Computed values

formula, case, theory, E_surf [J/m^2]
ε-Ni3N(11-20) surface, 6.8 Å film, GGA-PBEsol, 2.12